First-principles data

1. tetragonal BaVCoP<sub>2</sub> in I-4m2, tetragonal: MACE-MPA-0 (machine-learned potential) (remark: without LO-TO splitting) highest zone-center phonon 352 cm-1
2. rhombohedral Hg<sub>4</sub>CdSe<sub>2</sub>Te<sub>3</sub> in R3m, rhombohedral: MACE-MPA-0 (machine-learned potential) (remark: without LO-TO splitting) highest zone-center phonon 152 cm-1
3. orthorhombic In<sub>5</sub>GaP<sub>5</sub>Sb in Pmm2, orthorhombic: MACE-MPA-0 (machine-learned potential) (remark: without LO-TO splitting) highest zone-center phonon 318 cm-1
4. tetragonal ZrTiNi<sub>2</sub>Si<sub>2</sub> in P-4m2, tetragonal: N12 (remark: without LO-TO splitting) highest zone-center phonon 387 cm-1
5. rhombohedral Co<sub>2</sub>AgSn<sub>4</sub> in R-3m, rhombohedral: DFT-PBEsol (remark: without LO-TO splitting) highest zone-center phonon 212 cm-1
6. wurtzite MgSe: DFT-PBEsol (remark: without LO-TO splitting) highest zone-center phonon 289 cm-1
7. tetragonal CoIr<sub>2</sub>Ni<sub>3</sub>Si<sub>6</sub> in P4mm, tetragonal: MACE-MPA-0 (machine-learned potential) (remark: without LO-TO splitting) highest zone-center phonon 351 cm-1
8. Cs2PbTe2 in Ibam: PET-MAD-S 1.6 (machine-learned potential) (remark: without LO-TO splitting) highest zone-center phonon 119 cm-1
9. NiPt2Cu5 in Pmmm: EAM (force field) (remark: doubtful: it relaxed to a cell whose proportions differ from the given one's by over 8%; without LO-TO splitting) highest zone-center phonon 282 cm-1
10. hexagonal ZrPo in P6<sub>3</sub>/mmc, hexagonal: DFT-HSE06 (remark: without LO-TO splitting) highest zone-center phonon 186 cm-1
11. NbCo2B4 in Immm: PET-OMat-S (machine-learned potential) (remark: without LO-TO splitting) highest zone-center phonon 794 cm-1
12. Y3Mg4Al2 in C2/m: DFT-HSE06 (remark: without LO-TO splitting) highest zone-center phonon 297 cm-1
13. PbSnMg2Se4 in R3m: PET-OMat-S (machine-learned potential) (remark: without LO-TO splitting) highest zone-center phonon 282 cm-1
14. hexagonal Ca<sub>3</sub>Ag<sub>3</sub>SbP<sub>2</sub> in P-6, hexagonal: PET-MAD-S 1.6 (machine-learned potential) (remark: without LO-TO splitting) highest zone-center phonon 241 cm-1
15. tetragonal LiMnAu<sub>4</sub>Zn<sub>2</sub> in P4/mmm, tetragonal: PET-OMat-S (machine-learned potential) (remark: not the ground state; without LO-TO splitting) highest zone-center phonon 332 cm-1
16. cubic Li<sub>2</sub>RhGa in F-43m, cubic, +2.4% biaxial strain in the (001) plane, other dimensions held: rev-vdW-DF2 (remark: without LO-TO splitting) highest zone-center phonon 414 cm-1
17. rhombohedral Sb<sub>4</sub>Se<sub>3</sub> in R-3m, rhombohedral: PET-OMAD-S+D3(BJ) (machine-learned potential) (remark: without LO-TO splitting) highest zone-center phonon 187 cm-1
18. orthorhombic Sb<sub>4</sub>N<sub>6</sub>O in Pnnm, orthorhombic: r2SCAN+D4 (remark: without LO-TO splitting) highest zone-center phonon 953 cm-1
19. trigonal Si<sub>2</sub>Te<sub>3</sub> in P-31m, trigonal: rev-vdW-DF2 (remark: without LO-TO splitting) highest zone-center phonon 471 cm-1
20. monoclinic BiSbSeTe<sub>2</sub> in C2, monoclinic: DFT-PBEsol (remark: without LO-TO splitting) highest zone-center phonon 177 cm-1
21. tetragonal In<sub>2</sub>Sc<sub>3</sub>Ga<sub>2</sub>N<sub>7</sub> in I4mm, tetragonal: MACE-MPA-0 (machine-learned potential) (remark: without LO-TO splitting) highest zone-center phonon 643 cm-1
22. hexagonal SrNiO<sub>3</sub> in P6<sub>3</sub>mc, hexagonal: DFT-PBEsol (remark: without LO-TO splitting) highest zone-center phonon 671 cm-1
23. monoclinic ZnVPO<sub>6</sub> in Cm, monoclinic: MACE-MPA-0 (machine-learned potential) (remark: without LO-TO splitting) highest zone-center phonon 1119 cm-1
24. orthorhombic Ta<sub>3</sub>Cu<sub>5</sub> in Cmmm, orthorhombic: PET-OMat-S (machine-learned potential) (remark: doubtful: it relaxed to a cell whose proportions differ from the given one's by over 8%; without LO-TO splitting) highest zone-center phonon 217 cm-1